HSE06 on r2SCAN+rVV10 geometries gives wurtzite AlN alloyed with Dy at 25% of the cation sites (stress-free, one quasi-random Al36Dy12N48 cell, uniform polarization reversal through the layered hexagonal structure) (remark: not checked against measurements) a switching barrier of 247.6 meV per formula unit.